Computed values

[HSE06] Si₂ZrTiO₈ in Pmm2, no. 25: theoretical band gap = 5.1 eV
[rVV10] MoSTe in R3m, no. 160, nanosheet, thickness 1 layer (remark: doubtful): electron affinity = 5.0 eV
[SevenNet-l3i5+D3(BJ) (machine-learned potential)] MnBi₂Se₂Te₂ in R3̄m, no. 166, nanosheet, 2-layer: cleavage energy = 0.4 J/m²
[HSE06@PBE] Si in C2/m, no. 12, (100) face, film thickness: 10.4 Å, termination: H: theoretical band gap = 1.8 eV [experiment: bulk Si (Fd-3m): band gap 1.11 eV (300 K)]
[r2SCAN+D3(BJ)] 3R-NbS₂: lattice constant a = 3.330 Å, lattice constant c = 18.15 Å [experiment: a = 3.33, c = 17.81 Å (rhombohedral)]
[AM05] hafnium titanium molybdenum silicide Hf₂TiMoSi₈ in P2, no. 3: formation energy = -0.6 eV per atom
[HSE06@PBE] SnGeSeTe in R3m, no. 160, (112̄0) face, 6.3 Å thin film: theoretical smallest direct gap = 0.948 eV
[HSE06@PBE] chalcopyrite MgSiN₂, (110) face, 4.9 Å thin film: electron affinity = 2.7 eV
[PBE+D3(BJ)] zinc-blende AlAs: mean electronic relative permittivity = 9.470, long-wavelength refractive index (mean over directions) = 3.077, birefringence (extraordinary less ordinary index) = 0.000 [experiment: electronic permittivity 8.16 (zincblende), refractive index 2.95 (at 850 nm)]
[PBE] Al₂CO in Ima2, no. 46: volume = 12 Å³ per atom
[PBEsol] SnGeSi₂O₈ in C2, no. 5: density = 3.417 g/cm³, mean distance to the nearest neighbour = 1.677 Å, lattice constant a = 7.105 Å, lattice constant b = 7.094 Å, lattice constant c = 7.241 Å, β of the conventional cell = 90.09 °
[PBE+D3(BJ)] hafnium zirconium sulfide HfZrS₄ in C2/m, no. 12: volume = 22 Å³ per atom
[AM05] lanthanum yttrium chloride LaYCl₆ in P6̄, no. 174, neutral oxygen interstitial defect, 24-atom cell, μi = μi(pure element) (remark: doubtful: it includes the strain energy of another functional's geometry): formation energy = 0.7 eV
[PBE+D3(BJ)] CdI2-type PtSe₂, nanosheet, 4-layer: mean distance to the nearest neighbour = 2.522 Å, height between the outermost atoms = 17.24 Å, mean spacing of the layers = 4.878 Å
[PBE+D3] Bi2InSbTe3Se3, neutral Sb-on-Bi antisite (next to 4 Se and 2 Te) in a sheet, 20-atom cell: electron affinity = 4.7 eV
[optB88-vdW] FePt2Ni in Pmmm, (110) surface, 6.5 Å film (remark: doubtful: it includes the strain energy of another functional's geometry): surface energy = 2.1 J/m²